We ran r²SCAN on an In atom (with a share of the trapped electrons; neighbours O at 2.14, 2.16, 2.21 and 2.26 Å; nearest metal In at 3.22 Å; 2.03 Å from the defect) at an O vacancy with one H 4.4 Å away (charge -1; as H on metal; the missing O was bonded to 2 In and 2 Zn; the metals nearest to the vacant site are In at 1.8 Å, In at 2.0 Å, Zn at 2.2 Å, Zn at 3.2 Å and In at 3.5 Å) in indium zinc oxide (amorphous, 2 In per 1 Zn) (remark: not checked against measurements; a learned potential made the glass; the structure isn't a minimum in HSE06; it may ionize in a larger cell; metals trap two of the electrons, and in HSE06 such forms are almost never as stable as charge +1; without the cell's charged background, about 0.2 eV higher per unit of positive charge; with the core hole its sign may differ) and found that its initial-state In 1s binding-energy shift (relative to its element's mean in the defect-free film) is 0.34 eV and its initial-state In 1s binding-energy shift (relative to the same atom without the defect) is 0.39 eV. When an In atom (bonded to 6 O; to 5 O without the defect; 3.56 Å from the defect) at an O vacancy with one H 2.5 Å away (charge -1; as H on metal; the missing O was bonded to 2 Ga and 1 Zn; the metals nearest to the vacant site are Ga at 1.4 Å, Zn at 1.6 Å, Ga at 2.9 Å, Ga at 3.4 Å and Zn at 3.4 Å) in amorphous oxide with a metal composition of In:Ga:Zn = 2:3:1 is calculated with r²SCAN (remark: not checked against measurements; a learned potential made the glass; metals trap two of the electrons, and in HSE06 such forms are almost never as stable as charge +1; without the cell's charged background, about 0.2 eV higher per unit of positive charge; with the core hole its sign may differ), the initial-state In 1s binding-energy shift (relative to its element's mean in the defect-free film) is 0.02 eV and the initial-state In 1s binding-energy shift (relative to the same atom without the defect) is 0.03 eV. We ran r²SCAN on an In atom (bonded to 5 O and 1 H; to 6 O without the defect; 2.20 Å from the defect) at an O vacancy holding one H (charge +1; as H on metal; the missing O was bonded to 4 In; nearest metals In at 2.0 Å, In at 2.1 Å, In at 2.2 Å, In at 2.9 Å and In at 3.5 Å) in In₂O₃ in the amorphous state (remark: not checked against measurements; a learned potential made the glass; without the cell's charged background, about 0.2 eV higher per unit of positive charge; with the core hole its sign may differ) and found that its initial-state In 1s binding-energy shift (relative to its element's mean in the defect-free film) is 0.63 eV and its initial-state In 1s binding-energy shift (relative to the same atom without the defect) is 0.38 eV. We ran r²SCAN on an In atom (bonded to 6 O; 3.49 Å from the defect) at interstitial H (charge -1; as a hydroxyl; nearest metals In at 2.6 Å, In at 2.6 Å, In at 2.8 Å, In at 2.9 Å and Zn at 2.9 Å) in amorphous In-Ga-Zn oxide (In:Ga:Zn = 10:1:1) (remark: not checked against measurements; a learned potential made the glass; metals trap two of the electrons, and in HSE06 such forms are almost never as stable as charge +1; includes a lasting rearrangement of the glass; without the cell's charged background, about 0.2 eV higher per unit of positive charge; with the core hole its sign may differ) and found that its initial-state In 1s binding-energy shift (relative to its element's mean in the defect-free film) is 0.06 eV and its initial-state In 1s binding-energy shift (relative to the same atom without the defect) is -0.14 eV. We ran r²SCAN on an In atom (with a share of the trapped electrons; neighbours O at 2.13, 2.15, 2.23 and 2.28 Å; nearest metal Zn at 2.61 Å; 4.44 Å from the defect) at interstitial H (charge -1; as a hydroxyl; nearest metals Zn at 2.3 Å, In at 2.5 Å, Zn at 2.5 Å, Zn at 2.7 Å and In at 3.0 Å) in indium zinc oxide (amorphous, 1 In per 1 Zn) (remark: not checked against measurements; a learned potential made the glass; it may ionize in a larger cell; metals trap two of the electrons, and in HSE06 such forms are almost never as stable as charge +1; includes a lasting rearrangement of the glass; without the cell's charged background, about 0.2 eV higher per unit of positive charge; with the core hole its sign may differ) and found that its initial-state In 1s binding-energy shift (relative to its element's mean in the defect-free film) is 0.03 eV and its initial-state In 1s binding-energy shift (relative to the same atom without the defect) is 0.31 eV. When an In atom (with a share of the trapped electrons; neighbours O at 2.12, 2.14, 2.31 and 2.56 Å; nearest metal In at 2.83 Å; 1.66 Å from the defect) at an O vacancy holding one H (charge -1; as H on metal; the missing O was bonded to 2 In and 2 Zn; nearest metals In at 1.7 Å, In at 2.0 Å, Zn at 2.3 Å, Zn at 2.9 Å and Ga at 3.6 Å) in amorphous In-Ga-Zn oxide (In:Ga:Zn = 5:1:3) is calculated with r²SCAN (remark: not checked against measurements; a learned potential made the glass; it may ionize in a larger cell; metals trap two of the electrons, and in HSE06 such forms are almost never as stable as charge +1; without the cell's charged background, about 0.2 eV higher per unit of positive charge; with the core hole its sign may differ), the initial-state In 1s binding-energy shift (relative to its element's mean in the defect-free film) is 0.48 eV and the initial-state In 1s binding-energy shift (relative to the same atom without the defect) is 0.09 eV. When an In atom (with a share of the trapped electrons; neighbours O at 2.14, 2.26, 2.27 and 2.34 Å; nearest metal In at 3.00 Å; 4.72 Å from the defect) at interstitial H (charge -1; as a hydroxyl; nearest metals In at 2.4 Å, Zn at 2.4 Å, In at 2.5 Å, Ga at 2.6 Å and In at 3.1 Å) in amorphous oxide with a metal composition of In:Ga:Zn = 3:2:1 is calculated with r²SCAN (remark: not checked against measurements; a learned potential made the glass; metals trap two of the electrons, and in HSE06 such forms are almost never as stable as charge +1; without the cell's charged background, about 0.2 eV higher per unit of positive charge; with the core hole its sign may differ), the initial-state In 1s binding-energy shift (relative to its element's mean in the defect-free film) is 0.26 eV and the initial-state In 1s binding-energy shift (relative to the same atom without the defect) is 0.14 eV. When an In atom (bonded to 5 O; to 4 O without the defect; 2.63 Å from the defect) at an O vacancy holding one H (charge -1; as H on metal; the missing O was bonded to 1 In and 2 Ga; nearest metals Ga at 2.0 Å, Ga at 2.2 Å, In at 2.3 Å, In at 2.8 Å and In at 3.5 Å) in indium gallium oxide (amorphous, 1 In per 1 Ga) is calculated with r²SCAN (remark: not checked against measurements; a learned potential made the glass; metals trap two of the electrons, and in HSE06 such forms are almost never as stable as charge +1; includes a lasting rearrangement of the glass; without the cell's charged background, about 0.2 eV higher per unit of positive charge; with the core hole its sign may differ), the initial-state In 1s binding-energy shift (relative to its element's mean in the defect-free film) is 0.29 eV and the initial-state In 1s binding-energy shift (relative to the same atom without the defect) is 0.23 eV. When an In atom (with a share of the trapped electrons; neighbours O at 2.15, 2.20, 2.22 and 2.28 Å; nearest metal Zn at 2.74 Å; 2.74 Å from the defect) at an O vacancy holding one H (charge -1; as H on metal; the missing O was bonded to 1 In and 3 Zn; nearest metals Zn at 1.8 Å, Zn at 2.0 Å, Zn at 2.2 Å, In at 2.7 Å and Zn at 3.0 Å) in indium zinc oxide (amorphous, 1 In per 5 Zn) is calculated with r²SCAN (remark: not checked against measurements; a learned potential made the glass; it may ionize in a larger cell; metals trap two of the electrons, and in HSE06 such forms are almost never as stable as charge +1; includes a lasting rearrangement of the glass; without the cell's charged background, about 0.2 eV higher per unit of positive charge; with the core hole its sign may differ), the initial-state In 1s binding-energy shift (relative to its element's mean in the defect-free film) is 0.10 eV and the initial-state In 1s binding-energy shift (relative to the same atom without the defect) is 0.03 eV. We ran r²SCAN on an In atom (bonded to 6 O and 1 H; to 6 O without the defect; 1.97 Å from the defect) at interstitial H (charge -1; as H on metal; nearest metals In at 1.8 Å, In at 2.0 Å, Ga at 2.7 Å, Ga at 2.9 Å and Ga at 3.0 Å) in indium gallium oxide (amorphous, 1 In per 2 Ga) (remark: not checked against measurements; a learned potential made the glass; usually not the lowest form at this charge; without the cell's charged background, about 0.2 eV higher per unit of positive charge; with the core hole its sign may differ) and found that its initial-state In 1s binding-energy shift (relative to its element's mean in the defect-free film) is -0.29 eV and its initial-state In 1s binding-energy shift (relative to the same atom without the defect) is 0.11 eV. We ran r²SCAN on an In atom (bonded to 6 O; 2.86 Å from the defect) at interstitial H (charge -1; as a hydroxyl; nearest metals In at 2.5 Å, In at 2.5 Å, In at 2.6 Å, In at 2.9 Å and In at 2.9 Å) in indium zinc oxide (amorphous, 5 In per 1 Zn) (remark: not checked against measurements; a learned potential made the glass; the structure isn't a minimum in HSE06; it may ionize in a larger cell; metals trap two of the electrons, and in HSE06 such forms are almost never as stable as charge +1; includes a lasting rearrangement of the glass; without the cell's charged background, about 0.2 eV higher per unit of positive charge; with the core hole its sign may differ) and found that its initial-state In 1s binding-energy shift (relative to its element's mean in the defect-free film) is -0.24 eV and its initial-state In 1s binding-energy shift (relative to the same atom without the defect) is -0.14 eV. When an In atom (bonded to 6 O; 3.81 Å from the defect) at an O vacancy holding two H (charge 0; as two H on metals; the missing O was bonded to 2 In and 2 Ga; nearest metals In at 1.9 Å, Ga at 2.1 Å, In at 2.1 Å, Ga at 2.9 Å and Ga at 3.4 Å) in indium gallium oxide (amorphous, 2 In per 1 Ga) is calculated with r²SCAN (remark: not checked against measurements; a learned potential made the glass; includes a lasting rearrangement of the glass; with the core hole its sign may differ), the initial-state In 1s binding-energy shift (relative to its element's mean in the defect-free film) is 0.00 eV and the initial-state In 1s binding-energy shift (relative to the same atom without the defect) is -0.24 eV.